Relaxed structures from a DFT study of OCHCH2CO adsorbed on Ir(100)

They can include metastable forms and reference structures, such as a clean host or a free molecule. Learned potentials proposed many of the starting structures, and made any amorphous part.

A slab (C3H3Ir80O2), relaxed in rev-vdW-DF2 with the first 48 atoms held:
88
Lattice="10.9144 0 0 0 10.9144 0 0 0 25" pbc="T T F"
Ir 0 0 6
Ir 2.729 0 6
Ir 5.457 0 6
Ir 8.186 0 6
Ir 0 2.729 6
Ir 2.729 2.729 6
Ir 5.457 2.729 6
Ir 8.186 2.729 6
Ir 0 5.457 6
Ir 2.729 5.457 6
Ir 5.457 5.457 6
Ir 8.186 5.457 6
Ir 0 8.186 6
Ir 2.729 8.186 6
Ir 5.457 8.186 6
Ir 8.186 8.186 6
Ir 1.364 1.364 7.929
Ir 4.093 1.364 7.929
Ir 6.822 1.364 7.929
Ir 9.55 1.364 7.929
Ir 1.364 4.093 7.929
Ir 4.093 4.093 7.929
Ir 6.822 4.093 7.929
Ir 9.55 4.093 7.929
Ir 1.364 6.822 7.929
Ir 4.093 6.822 7.929
Ir 6.822 6.822 7.929
Ir 9.55 6.822 7.929
Ir 1.364 9.55 7.929
Ir 4.093 9.55 7.929
Ir 6.822 9.55 7.929
Ir 9.55 9.55 7.929
Ir 0 0 9.859
Ir 2.729 0 9.859
Ir 5.457 0 9.859
Ir 8.186 0 9.859
Ir 0 2.729 9.859
Ir 2.729 2.729 9.859
Ir 5.457 2.729 9.859
Ir 8.186 2.729 9.859
Ir 0 5.457 9.859
Ir 2.729 5.457 9.859
Ir 5.457 5.457 9.859
Ir 8.186 5.457 9.859
Ir 0 8.186 9.859
Ir 2.729 8.186 9.859
Ir 5.457 8.186 9.859
Ir 8.186 8.186 9.859
Ir 1.373 1.337 11.816
Ir 4.093 1.36 11.813
Ir 6.814 1.36 11.817
Ir 9.539 1.36 11.816
Ir 1.385 4.115 11.796
Ir 4.105 4.099 11.808
Ir 6.839 4.076 11.838
Ir 9.535 4.104 11.814
Ir 1.35 6.816 11.846
Ir 4.09 6.829 11.812
Ir 6.82 6.824 11.806
Ir 9.565 6.811 11.837
Ir 4.087 9.55 11.812
Ir 1.352 9.551 11.835
Ir 6.828 9.559 11.823
Ir 9.553 9.559 11.831
Ir 2.723 0.001 13.65
Ir 2.748 2.736 13.62
Ir 5.455 2.725 13.637
Ir 0.043 2.777 13.584
Ir 2.753 5.46 13.637
Ir 5.457 5.46 13.634
Ir 8.166 5.471 13.64
Ir 2.729 8.191 13.641
Ir 5.452 8.184 13.637
Ir 8.181 8.167 13.636
Ir 5.436 10.908 13.632
Ir 8.19 2.765 13.713
Ir 0.01 5.497 13.728
Ir 10.912 8.213 13.665
Ir 8.151 10.835 13.682
Ir 10.883 0.091 13.764
O 8.585 1.219 15.244
C 10.758 3.263 15.459
C 9.943 0.893 15.574
O 10.789 4.463 15.803
H 9.903 10.911 16.218
C 10.562 2.065 16.354
H 0.64 1.765 16.732
H 9.924 2.325 17.221

A slab (C3H3Ir80O2), relaxed in rev-vdW-DF2 with the first 48 atoms held:
88
Lattice="10.9144 0 0 0 10.9144 0 0 0 25" pbc="T T F"
Ir 0 0 6
Ir 2.729 0 6
Ir 5.457 0 6
Ir 8.186 0 6
Ir 0 2.729 6
Ir 2.729 2.729 6
Ir 5.457 2.729 6
Ir 8.186 2.729 6
Ir 0 5.457 6
Ir 2.729 5.457 6
Ir 5.457 5.457 6
Ir 8.186 5.457 6
Ir 0 8.186 6
Ir 2.729 8.186 6
Ir 5.457 8.186 6
Ir 8.186 8.186 6
Ir 1.364 1.364 7.929
Ir 4.093 1.364 7.929
Ir 6.822 1.364 7.929
Ir 9.55 1.364 7.929
Ir 1.364 4.093 7.929
Ir 4.093 4.093 7.929
Ir 6.822 4.093 7.929
Ir 9.55 4.093 7.929
Ir 1.364 6.822 7.929
Ir 4.093 6.822 7.929
Ir 6.822 6.822 7.929
Ir 9.55 6.822 7.929
Ir 1.364 9.55 7.929
Ir 4.093 9.55 7.929
Ir 6.822 9.55 7.929
Ir 9.55 9.55 7.929
Ir 0 0 9.859
Ir 2.729 0 9.859
Ir 5.457 0 9.859
Ir 8.186 0 9.859
Ir 0 2.729 9.859
Ir 2.729 2.729 9.859
Ir 5.457 2.729 9.859
Ir 8.186 2.729 9.859
Ir 0 5.457 9.859
Ir 2.729 5.457 9.859
Ir 5.457 5.457 9.859
Ir 8.186 5.457 9.859
Ir 0 8.186 9.859
Ir 2.729 8.186 9.859
Ir 5.457 8.186 9.859
Ir 8.186 8.186 9.859
Ir 1.359 1.352 11.802
Ir 4.102 1.373 11.829
Ir 6.806 1.386 11.837
Ir 9.54 1.361 11.809
Ir 1.357 4.09 11.815
Ir 4.083 4.091 11.839
Ir 6.824 4.09 11.817
Ir 9.547 4.091 11.813
Ir 1.361 6.823 11.822
Ir 4.092 6.822 11.826
Ir 6.831 6.826 11.8
Ir 9.549 6.818 11.807
Ir 1.38 9.53 11.846
Ir 4.073 9.532 11.846
Ir 6.819 9.559 11.803
Ir 9.557 9.556 11.806
Ir 2.724 0.023 13.645
Ir 10.911 0.003 13.637
Ir 2.688 2.71 13.63
Ir 8.203 2.729 13.638
Ir 10.908 2.724 13.63
Ir 8.186 5.458 13.633
Ir 10.903 5.454 13.632
Ir 5.505 8.192 13.629
Ir 8.193 8.189 13.628
Ir 10.881 8.184 13.636
Ir 5.462 10.895 13.642
Ir 8.186 10.909 13.636
Ir 5.475 2.681 13.73
Ir 2.721 5.459 13.699
Ir 5.468 5.465 13.692
Ir 2.732 8.188 13.734
C 4.901 4.765 15.454
O 2.944 7.579 15.623
O 5.078 3.533 15.682
C 2.9 6.207 15.7
H 1.946 5.87 16.151
C 4.128 5.608 16.438
H 4.753 6.439 16.8
H 3.815 4.987 17.291

A slab (C3H3Ir80O2), relaxed in rev-vdW-DF2 with the first 48 atoms held:
88
Lattice="10.9144 0 0 0 10.9144 0 0 0 25" pbc="T T F"
Ir 0 0 6
Ir 2.729 0 6
Ir 5.457 0 6
Ir 8.186 0 6
Ir 0 2.729 6
Ir 2.729 2.729 6
Ir 5.457 2.729 6
Ir 8.186 2.729 6
Ir 0 5.457 6
Ir 2.729 5.457 6
Ir 5.457 5.457 6
Ir 8.186 5.457 6
Ir 0 8.186 6
Ir 2.729 8.186 6
Ir 5.457 8.186 6
Ir 8.186 8.186 6
Ir 1.364 1.364 7.929
Ir 4.093 1.364 7.929
Ir 6.822 1.364 7.929
Ir 9.55 1.364 7.929
Ir 1.364 4.093 7.929
Ir 4.093 4.093 7.929
Ir 6.822 4.093 7.929
Ir 9.55 4.093 7.929
Ir 1.364 6.822 7.929
Ir 4.093 6.822 7.929
Ir 6.822 6.822 7.929
Ir 9.55 6.822 7.929
Ir 1.364 9.55 7.929
Ir 4.093 9.55 7.929
Ir 6.822 9.55 7.929
Ir 9.55 9.55 7.929
Ir 0 0 9.859
Ir 2.729 0 9.859
Ir 5.457 0 9.859
Ir 8.186 0 9.859
Ir 0 2.729 9.859
Ir 2.729 2.729 9.859
Ir 5.457 2.729 9.859
Ir 8.186 2.729 9.859
Ir 0 5.457 9.859
Ir 2.729 5.457 9.859
Ir 5.457 5.457 9.859
Ir 8.186 5.457 9.859
Ir 0 8.186 9.859
Ir 2.729 8.186 9.859
Ir 5.457 8.186 9.859
Ir 8.186 8.186 9.859
Ir 1.371 1.367 11.802
Ir 4.107 1.375 11.829
Ir 6.821 1.363 11.803
Ir 9.556 1.356 11.798
Ir 1.34 4.111 11.844
Ir 4.081 4.09 11.82
Ir 6.811 4.098 11.818
Ir 9.546 4.095 11.834
Ir 1.354 6.807 11.841
Ir 4.109 6.804 11.836
Ir 6.83 6.82 11.817
Ir 9.562 6.834 11.805
Ir 1.373 9.546 11.804
Ir 4.095 9.549 11.81
Ir 6.824 9.551 11.812
Ir 9.545 9.557 11.809
Ir 8.189 0.02 13.633
Ir 2.713 2.719 13.635
Ir 10.913 2.686 13.633
Ir 2.74 5.458 13.649
Ir 0.003 8.223 13.63
Ir 2.729 8.189 13.638
Ir 5.461 8.203 13.637
Ir 8.192 8.201 13.628
Ir 0.003 10.913 13.627
Ir 2.723 10.912 13.634
Ir 5.46 10.897 13.633
Ir 5.428 2.656 13.69
Ir 8.163 2.731 13.702
Ir 0.006 5.46 13.725
Ir 5.437 5.513 13.698
Ir 8.178 5.491 13.777
C 7.421 4.009 15.112
O 6.042 4.034 15.209
O 10.39 5.346 15.655
C 9.05 5.553 15.749
H 8.805 6.561 16.134
C 8.203 4.417 16.35
H 8.831 3.608 16.752
H 7.524 4.787 17.135

A slab (C3H3Ir80O2), relaxed in rev-vdW-DF2 with the first 48 atoms held:
88
Lattice="10.9144 0 0 0 10.9144 0 0 0 25" pbc="T T F"
Ir 0 0 6
Ir 2.729 0 6
Ir 5.457 0 6
Ir 8.186 0 6
Ir 0 2.729 6
Ir 2.729 2.729 6
Ir 5.457 2.729 6
Ir 8.186 2.729 6
Ir 0 5.457 6
Ir 2.729 5.457 6
Ir 5.457 5.457 6
Ir 8.186 5.457 6
Ir 0 8.186 6
Ir 2.729 8.186 6
Ir 5.457 8.186 6
Ir 8.186 8.186 6
Ir 1.364 1.364 7.929
Ir 4.093 1.364 7.929
Ir 6.822 1.364 7.929
Ir 9.55 1.364 7.929
Ir 1.364 4.093 7.929
Ir 4.093 4.093 7.929
Ir 6.822 4.093 7.929
Ir 9.55 4.093 7.929
Ir 1.364 6.822 7.929
Ir 4.093 6.822 7.929
Ir 6.822 6.822 7.929
Ir 9.55 6.822 7.929
Ir 1.364 9.55 7.929
Ir 4.093 9.55 7.929
Ir 6.822 9.55 7.929
Ir 9.55 9.55 7.929
Ir 0 0 9.859
Ir 2.729 0 9.859
Ir 5.457 0 9.859
Ir 8.186 0 9.859
Ir 0 2.729 9.859
Ir 2.729 2.729 9.859
Ir 5.457 2.729 9.859
Ir 8.186 2.729 9.859
Ir 0 5.457 9.859
Ir 2.729 5.457 9.859
Ir 5.457 5.457 9.859
Ir 8.186 5.457 9.859
Ir 0 8.186 9.859
Ir 2.729 8.186 9.859
Ir 5.457 8.186 9.859
Ir 8.186 8.186 9.859
Ir 1.369 1.37 11.819
Ir 4.091 1.359 11.82
Ir 6.798 1.385 11.846
Ir 9.543 1.363 11.809
Ir 1.373 4.09 11.82
Ir 4.097 4.092 11.824
Ir 6.828 4.083 11.814
Ir 9.555 4.096 11.812
Ir 1.363 6.815 11.821
Ir 4.076 6.819 11.839
Ir 6.837 6.831 11.804
Ir 9.559 6.821 11.815
Ir 4.103 9.53 11.831
Ir 6.812 9.545 11.83
Ir 1.361 9.552 11.8
Ir 9.546 9.557 11.809
Ir 5.45 0.017 13.648
Ir 8.186 0.003 13.64
Ir 8.199 2.733 13.642
Ir 10.894 2.724 13.632
Ir 0.009 5.455 13.643
Ir 8.203 5.464 13.631
Ir 0.001 8.188 13.63
Ir 2.697 8.189 13.639
Ir 8.21 8.192 13.632
Ir 2.72 10.891 13.63
Ir 10.91 10.908 13.635
Ir 2.653 2.681 13.67
Ir 5.483 2.758 13.714
Ir 2.76 5.419 13.746
Ir 5.503 5.503 13.659
Ir 5.475 8.254 13.72
O 3.875 3.158 15.275
C 5.111 6.197 15.453
C 3.383 4.459 15.595
O 5.286 7.418 15.714
H 2.453 4.312 16.168
C 4.389 5.283 16.406
H 5.101 4.607 16.914
H 3.87 5.887 17.167

A slab (C3H3Ir80O2), relaxed in rev-vdW-DF2 with the first 48 atoms held:
88
Lattice="10.9144 0 0 0 10.9144 0 0 0 25" pbc="T T F"
Ir 0 0 6
Ir 2.729 0 6
Ir 5.457 0 6
Ir 8.186 0 6
Ir 0 2.729 6
Ir 2.729 2.729 6
Ir 5.457 2.729 6
Ir 8.186 2.729 6
Ir 0 5.457 6
Ir 2.729 5.457 6
Ir 5.457 5.457 6
Ir 8.186 5.457 6
Ir 0 8.186 6
Ir 2.729 8.186 6
Ir 5.457 8.186 6
Ir 8.186 8.186 6
Ir 1.364 1.364 7.929
Ir 4.093 1.364 7.929
Ir 6.822 1.364 7.929
Ir 9.55 1.364 7.929
Ir 1.364 4.093 7.929
Ir 4.093 4.093 7.929
Ir 6.822 4.093 7.929
Ir 9.55 4.093 7.929
Ir 1.364 6.822 7.929
Ir 4.093 6.822 7.929
Ir 6.822 6.822 7.929
Ir 9.55 6.822 7.929
Ir 1.364 9.55 7.929
Ir 4.093 9.55 7.929
Ir 6.822 9.55 7.929
Ir 9.55 9.55 7.929
Ir 0 0 9.859
Ir 2.729 0 9.859
Ir 5.457 0 9.859
Ir 8.186 0 9.859
Ir 0 2.729 9.859
Ir 2.729 2.729 9.859
Ir 5.457 2.729 9.859
Ir 8.186 2.729 9.859
Ir 0 5.457 9.859
Ir 2.729 5.457 9.859
Ir 5.457 5.457 9.859
Ir 8.186 5.457 9.859
Ir 0 8.186 9.859
Ir 2.729 8.186 9.859
Ir 5.457 8.186 9.859
Ir 8.186 8.186 9.859
Ir 1.357 1.365 11.817
Ir 4.091 1.369 11.827
Ir 6.822 1.363 11.826
Ir 9.552 1.36 11.811
Ir 1.365 4.096 11.808
Ir 4.113 4.08 11.843
Ir 6.804 4.076 11.847
Ir 9.539 4.101 11.805
Ir 1.361 6.826 11.815
Ir 4.093 6.82 11.815
Ir 6.823 6.816 11.812
Ir 9.549 6.821 11.813
Ir 1.361 9.545 11.821
Ir 6.826 9.545 11.819
Ir 9.556 9.549 11.819
Ir 4.098 9.552 11.832
Ir 8.215 2.727 13.638
Ir 10.901 2.737 13.629
Ir 2.684 2.754 13.632
Ir 2.723 5.463 13.635
Ir 5.458 5.484 13.648
Ir 8.186 5.46 13.639
Ir 10.913 5.455 13.634
Ir 2.725 8.174 13.639
Ir 5.462 8.179 13.639
Ir 8.187 8.185 13.637
Ir 10.912 8.181 13.639
Ir 8.192 10.91 13.634
Ir 10.901 10.913 13.65
Ir 2.724 0.002 13.687
Ir 5.447 -0.001 13.686
Ir 5.451 2.735 13.727
O 5.165 2.127 15.598
C 2.713 0.172 15.71
C 5.233 0.744 15.659
H 6.203 0.436 16.105
O 1.66 0.213 16.308
C 4.062 0.154 16.432
H 4.269 10.004 16.641
H 3.94 0.675 17.399
